DFT results

When BaSnO$_{3}$ perovskite ((110) film at -2% biaxial strain, space group Imma, pseudocubic axes a ≤ b, single domain at 0 K and fixed strain) is calculated with DFT (LDA) (remark: not checked against measurements; functionals give different space groups), the average static dielectric constant is 17.8, the through-thickness static relative permittivity is 18.5, the static dielectric constant along a is 18.3, the total (electronic + ionic) dielectric constant along b is 18.3 and the total (ionic + electronic) dielectric constant in the c direction is 16.6.
When ZrO$_{2}$ (polar orthorhombic Pca2₁) doped with Ga on 6.25% of the cation sublattice and charge-balanced by vacancies on 1.56% of O sites ((001) growth plane, -2% biaxial strain, disorder represented by a single quasi-random Zr$_{30}$Ga$_{2}$O$_{63}$ supercell) is calculated with r²SCAN+rVV10 (remark: not checked against measurements), the mean static dielectric constant at fixed strain is 26.5, the low-frequency dielectric constant along the growth direction at constant strain is 34.1, the ⟨ε$_{∞}$⟩ is 5.00, the static dielectric constant along the long a axis at fixed strain is 20.3, the clamped static relative permittivity along b is 24.9 and the static relative permittivity ε$_{r}$ along the polar c-axis at constant strain is 34.1.
We ran DFT (LDA) on Al-doped rutile TiO$_{2}$ with 2 Al replacing Ti and 1 O vacancy per 8 formula units (single-domain (101) thin film coherent with RuO$_{2}$, at 0 K and constant strain, energetically preferred among sampled configurations, P1 structure, axes of the rutile parent cell) (remark: the same calculation in r2SCAN+rVV10 missed its lab check; undoped rutile TiO2 comes out much too soft) and found that its average static dielectric constant is 43.8, its through-thickness static relative permittivity is 59.1, its static dielectric constant along a is 33.6, its total (electronic + ionic) dielectric constant along b is 31.7 and its total (ionic + electronic) dielectric constant in the c direction is 66.2.
When polar orthorhombic (Pca21) ZrO2 with Al on 3.12% of the cation sites, Gd on 3.12% of the cation sites and compensating vacancies on 1.56% of the O sites (stress-free, one quasi-random Zr30AlGdO63 cell) is calculated with r²SCAN+rVV10, the mean static dielectric constant at fixed strain is 25.5, the static dielectric constant along the long a axis at fixed strain is 20.6, the clamped static relative permittivity along b is 26.9 and the static relative permittivity ε$_{r}$ along the polar c-axis at constant strain is 28.9.
When the 4-formula-unit SrTiO$_{3}$ perovskite supercell with 1 La substituted for Sr and 1 Al for Ti (lowest-energy configuration found, zero stress, space group P2, pseudocubic axes a ≤ b ≤ c, single-domain response at 0 K and constant strain) is calculated with DFT (LDA) (remark: the same calculation in r2SCAN+rVV10 missed its lab check; a very soft mode makes the permittivity uncertain along one axis; functionals disagree on whether it's polar; omits the quantum motion that keeps real SrTiO3 non-polar), the average static dielectric constant is 104, the static dielectric constant along a is 78.5, the total (electronic + ionic) dielectric constant along b is 178 and the total (ionic + electronic) dielectric constant in the c direction is 54.8.
When the anatase polymorph of TiO$_{2}$ with 1 O-site vacancy and substitution of 2 Ti by Al per 24 formula units (lowest-energy configuration found, relaxed to zero stress, space group P2/m, parent anatase axes with a ≤ b, single domain at 0 K and constant strain) is calculated with r²SCAN+rVV10 with PBEsol's Born charges and ε∞ (remark: this method missed its lab check), the average static dielectric constant is 39.7, the static dielectric constant along a is 42.3, the total (electronic + ionic) dielectric constant along b is 52.7 and the total (ionic + electronic) dielectric constant in the c direction is 24.0.
When ZrO$_{2}$ (polar orthorhombic Pca2₁) doped with La on 6.25% of the cation sublattice and charge-balanced by vacancies on 1.56% of O sites ((001) growth plane, +2% biaxial strain, disorder represented by a single quasi-random Zr$_{30}$La$_{2}$O$_{63}$ supercell) is calculated with r²SCAN+rVV10 (remark: not checked against measurements), the mean static dielectric constant at fixed strain is 28.7, the low-frequency dielectric constant along the growth direction at constant strain is 30.8, the ⟨ε$_{∞}$⟩ is 4.99, the static dielectric constant along the long a axis at fixed strain is 23.5, the clamped static relative permittivity along b is 31.8 and the static relative permittivity ε$_{r}$ along the polar c-axis at constant strain is 30.8.
We ran DFT-r2SCAN on Al-doped tetragonal (P42/nmc) HfO$_{2}$ with Al on 12.5% of cation sites and compensating vacancies on 3.12% of O sites (zero pressure, one Hf$_{28}$Al$_{4}$O$_{62}$ SQS) (remark: the same calculation in r2SCAN+rVV10 missed its lab check; the tetragonal cell is distorted, and is tetragonal only on average) and found that its mean static dielectric constant at fixed strain is 29.6, its smallest principal value of ε$_{r}$^S (static) is 18.1, its intermediate principal static dielectric constant at constant strain is 28.7 and its largest principal static dielectric constant at fixed strain is 42.1.
We ran DFT-PBEsol on polar orthorhombic (Pca21) HfO2 with Ba on 6.25% of the cation sites and compensating vacancies on 3.12% of the O sites (stress-free, one quasi-random Hf30Ba2O62 cell) and found that its mean static dielectric constant at fixed strain is 23.0, its static dielectric constant along the long a axis at fixed strain is 21.4, its clamped static relative permittivity along b is 23.5 and its static relative permittivity ε$_{r}$ along the polar c-axis at constant strain is 24.3.
We ran DFT-r2SCAN on ZrO$_{2}$ (polar orthorhombic Pca2₁) doped with Gd on 6.25% of the cation sublattice and charge-balanced by vacancies on 1.56% of O sites ((111) growth plane, +1% biaxial strain, disorder represented by a single quasi-random Zr$_{30}$Gd$_{2}$O$_{63}$ supercell) (remark: not checked against measurements) and found that its mean static dielectric constant at fixed strain is 28.9, its low-frequency dielectric constant along the growth direction at constant strain is 27.8, its ⟨ε$_{∞}$⟩ is 4.95, its static dielectric constant along the long a axis at fixed strain is 22.4, its clamped static relative permittivity along b is 29.7 and its static relative permittivity ε$_{r}$ along the polar c-axis at constant strain is 34.7.
When monoclinic (P21/c) HfO2 with Cr on 18.8% of the cation sites and compensating vacancies on 4.69% of the O sites (stress-free, one quasi-random Hf26Cr6O61 cell) is calculated with DFT-r2SCAN, the mean static dielectric constant at fixed strain is 17.2, the smallest principal value of ε$_{r}$^S (static) is 14.9, the intermediate principal static dielectric constant at constant strain is 17.9 and the largest principal static dielectric constant at fixed strain is 18.7.
We ran DFT-PBEsol on Ba-doped tetragonal (P42/nmc) Hf$_{0.5}$Zr$_{0.5}$O$_{2}$ with Ba on 3.12% of cation sites and compensating vacancies on 1.56% of O sites (in-plane lattice fixed to the polar phase's (001) plane at +3% biaxial strain, most stable orientation of this phase, one Zr$_{16}$Hf$_{15}$BaO$_{63}$ special quasirandom structure) (remark: the same calculation in r2SCAN+rVV10 missed its lab check; the tetragonal cell is distorted, and is tetragonal only on average; linear only in small fields) and found that its mean static dielectric constant at fixed strain is 31.6, its static ε^S$_{33}$ in the film frame, with the fourfold axis in the film plane is 35.7, its smallest principal value of ε$_{r}$^S (static) is 23.3, its intermediate principal static dielectric constant at constant strain is 33.6 and its largest principal static dielectric constant at fixed strain is 38.0.